RPBE gives the bcc Mo Σ13 (510)[001] symmetric tilt grain boundary containing Ir (one solute atom per 0.76 nm²) (remark: only its sign in r2SCAN was checked against measurements) a Rice-Wang change in the work of separation per solute atom (negative if embrittling) (solute at its most stable site on either fracture surface) of -0.49 eV. r2SCAN predicts that titanium on the aluminum sublattice at the (113)[1-10] symmetric tilt CSL boundary (Σ = 11) in the L1_2 phase of Al3Sc (one solute atom per 1.11 nm²) (remark: not checked against measurements) has a Rice-Wang change in the work of separation per solute atom (negative if embrittling) (solute at its most stable site on either fracture surface) of 0.28 eV, a change in the work of separation per area (solute at its most stable site on either fracture surface) of 0.04 J/m² and a free-surface segregation energy from a substitutional site in bulk Al3Sc (negative if bound) (solute at its most stable site on either fracture surface) of -0.01 eV. r2SCAN predicts that copper substituted for silicon at the (103)[010] symmetrical tilt grain boundary in C11b-structured WSi2 (one solute atom per 1.00 nm²) (remark: not checked against measurements) has a Rice-Wang change in the work of separation per solute atom (negative if embrittling) (solute at its most stable site on either fracture surface) of 0.94 eV, a change in the work of separation per area (solute at its most stable site on either fracture surface) of 0.15 J/m² and a free-surface segregation energy from a substitutional site in bulk WSi2 (negative if bound) (solute at its most stable site on either fracture surface) of 0.05 eV. PBEsol gives interstitial O at the IrAl(110)/Ta-terminated WC-type TaN(0001) interface (one solute atom per 1.14 nm², matched at 9:16 surface cells, rotated by 5.9°, TaN strained by -0.4% and -4.2%) (remark: the same calculation in r2SCAN missed its lab check; an idealized interface, with no sites tried inside the TaN; the conductor would break within itself first) a Rice-Wang change in the work of separation per solute atom (negative if embrittling) (solute on the IrAl fracture surface) of -0.10 eV. r2SCAN gives Si located at the Σ5 (001) twist grain boundary of bcc W (one solute atom per 1.00 nm²) (remark: only its sign was checked against measurements) a Rice-Wang change in the work of separation per solute atom (negative if embrittling) (solute at its most stable site on either fracture surface) of -1.34 eV and a change in the work of separation per area (solute at its most stable site on either fracture surface) of -0.21 J/m². PBEsol gives Ti substituting for Si at the coincidence interface of tetragonal MoSi2(110) with Ti-terminated TiN(111) (one solute atom per 0.71 nm², matched at 4:9 surface cells, rotated by 0.1°, TiN strained by 0.9% and 0.6%) (remark: the same calculation in r2SCAN missed its lab check; an idealized interface, with no sites tried inside the TiN; the conductor would break within itself first) a Rice-Wang change in the work of separation per solute atom (negative if embrittling) (solute on the MoSi2 fracture surface) of -0.79 eV. RPBE predicts that Cu substituting for Si at the coincidence interface of tetragonal WSi2(110) with Ti-terminated TiN(111) (one solute atom per 0.71 nm², matched at 4:9 surface cells, rotated by 0.2°, TiN strained by 1.2% and 0.4%) (remark: the same calculation in r2SCAN missed its lab check; an idealized interface, with no sites tried inside the TiN; the conductor would break within itself first) has a Rice-Wang change in the work of separation per solute atom (negative if embrittling) (solute on the TiN fracture surface) of 0.30 eV. RPBE gives substitutional Mo (for Al) at the NiAl/wurtzite-AlN (110)/(000-1) coincidence interface, AlN N-terminated (one solute atom per 0.93 nm², matched at 8:11 surface cells, rotated by 12.4°, AlN strained by 3.7% and -2.7%) (remark: the same calculation in r2SCAN missed its lab check; an idealized interface, with no sites tried inside the AlN; the conductor would break within itself first) a Rice-Wang change in the work of separation per solute atom (negative if embrittling) (solute on the NiAl fracture surface) of -0.05 eV. r2SCAN predicts that Ru-for-Ti substitution at the (113) twin interface in TiSi2 with the C54 structure (one solute atom per 0.72 nm², with a the shortest axis and c the longest) (remark: not checked against measurements; the fracture surfaces are metastable) has a Rice-Wang change in the work of separation per solute atom (negative if embrittling) (solute at its most stable site on either fracture surface) of 0.25 eV, a change in the work of separation per area (solute at its most stable site on either fracture surface) of 0.06 J/m² and a free-surface segregation energy from a substitutional site in bulk TiSi2 (negative if bound) (solute at its most stable site on either fracture surface) of -0.89 eV. RPBE gives O (interstitial) at the CoSi2/3C-SiC coincidence interface ((111)∥(111), both Si-terminated) (one solute atom per 1.10 nm², matched at 9:13 surface cells, rotated by 13.9°, SiC strained by 1.5% and 1.5%) (remark: the same calculation in r2SCAN missed its lab check; an idealized interface, with no sites tried inside the SiC; includes a transfer of charge that parted faces wouldn't have) a Rice-Wang change in the work of separation per solute atom (negative if embrittling) (solute on the SiC fracture surface) of -0.96 eV. PBEsol predicts that Mn substituting for Si at the coincidence interface of B20 CoSi(001) with Ti-terminated TiN(111) (one solute atom per 1.15 nm², matched at 6:15 surface cells, rotated by 0°, TiN strained by 1.5% and -2.4%) (remark: the same calculation in r2SCAN missed its lab check; an idealized interface, with no sites tried inside the TiN; the interface was relaxed in a higher electronic state; the conductor would break within itself first) has a Rice-Wang change in the work of separation per solute atom (negative if embrittling) (solute on the TiN fracture surface) of 2.64 eV. RPBE predicts that Sn at the coincidence interface of Rh(111) with Ta-terminated WC-type TaN(0001) (one solute atom per 1.00 nm², matched at 16:13 surface cells, rotated by 13.9°, TaN strained by 1.5% and 1.5%) (remark: the same calculation in r2SCAN missed its lab check; an idealized interface, with no sites tried inside the TaN; the conductor would break within itself first) has a Rice-Wang change in the work of separation per solute atom (negative if embrittling) (solute on the TaN fracture surface) of -0.35 eV.